First-principles data

## Co<sub>2</sub>Pt<sub>2</sub>Cu<sub>3</sub> [#12]
HSE06 results
net spin moment: 0.7 μ_B/atom